At the HSE06 on r²SCAN geometries level, an O atom (bonded to 1 In, 1 Ga and 2 Zn; 3.30 Å from the defect) at interstitial H (charge -1; as H on metal; nearest metals Ga at 1.7 Å, Zn at 1.7 Å, Zn at 3.4 Å, In at 3.6 Å and Zn at 3.6 Å) in low-density a-InGaZnO4 model with ρ = 4.75 g·cm⁻³ (remark: such values missed their lab check; a learned potential made the glass; usually not the lowest form at this charge; the sign means little, as η is near 1) shows an oxygen-17 quadrupolar coupling C_Q of -3.30 MHz.